Simulation summary

Calculations on interstitial oxygen near the interface of amorphous Al<sub>2</sub>O<sub>3</sub> on (-201) β-Ga<sub>2</sub>O<sub>3</sub> (4.2 Å into the β-Ga2O3 from interface 1, bonded to 2 O at charge +2, bonded to 3 Ga at charge -2) with TASK (remark: one site in one model; not converged with the cell's size; the same calculation in HSE06 missed its lab check) yield a transition level above valence band of β-Ga2O3 (0/-2) of 2.26 eV.
With r2SCAN, we obtain for interstitial hydrogen near the interface of amorphous SiO<sub>2</sub> on (-201) β-Ga<sub>2</sub>O<sub>3</sub> (5.2 Å into the β-Ga2O3 from interface 1, bonded to 1 O at charge +1, bonded to 1 Ga at charge -1) (remark: one site in one model; one charge is only metastable; its depth differs with its charge; the same calculation in HSE06 missed its lab check) a transition level above valence band of β-Ga2O3 (+1/-1) of 3.12 eV.